Simulation summary

formula & symmetry & case & experimental value & theory & remark & electron effective mass [electron masses] \\
\hline
willemite-II trisilicon tetranitride & - & +1.5% uniaxial strain along [111], other dimensions held & Si3N4 (amorphous): electron mass 0.5 m_e (film, approximate value) & GFN1-xTB (tight binding) & - & 0.78 \\
ordered Mg$_{0.5}$Zn$_{0.5}$O & R$\bar{3}$m & - & - & PBE+rVV10L & - & 0.28 \\
MgLa2SiO6 & P4/mmm & - & - & r²SCAN & - & 0.57 \\
MgSc2S4 & Fd-3m & - & - & GGA-PBEsol & - & 0.51 \\
InAl$_{2}$P$_{3}$ & P3m1 & - & - & r²SCAN & - & 0.35 \\
ordered Ga$_{0.5}$Al$_{0.5}$P & P$\bar{4}$m2 & on the lattice of InAlP2 & - & LDA (VWN) & - & 0.09 \\
PbAs2S4 & Pnma & at 8 GPa & - & DFT-LDA & - & 0.26 \\
InGa$_{2}$Al$_{3}$P$_{6}$ & Cm & -0.8% uniaxial strain along [001] & - & PBEsol+D3 & doubtful & 0.35 \\
BaSnPCl & R3m & - & - & PW91 & - & 0.34 \\
Tl$_{2}$As$_{2}$SnS$_{6}$ & P$\bar{3}$ & -2.4% biaxial strain in the (0001) plane & - & DFT-LDA & - & 0.39 \\
ordered Mg$_{0.8}$Cd$_{0.2}$O & Immm & - & - & DFT-LDA & - & 0.34 \\
ZrSSe & - & free-standing 2D crystal, -1.5% biaxial strain in its plane & - & optB88-vdW & - & 0.38 \\
sodium hexafluoroscandate & Fm$\bar{3}$m & on the lattice of Na3AlF6 & - & r²SCAN & doubtful: a control may not isolate what it is meant to, or may not be quite as described & 0.59 \\
Sn$_{3}$GeSi$_{2}$N$_{8}$ & Pm & +1% biaxial strain in the (100) plane & - & GGA-PBE & - & 0.22 \\
HgGaSeTe & C2 & - & - & GGA-PBE & doubtful & 0.47 \\
NaPSeTe & R3m & - & - & WC & - & 0.13 \\